First-principles data

Calculations on the (110) face of ordered Rb0.8K0.2F (I4/m) (12.4 Å thick film) with r²SCAN+rVV10 yield a CBM depth below vacuum of 0.41 eV.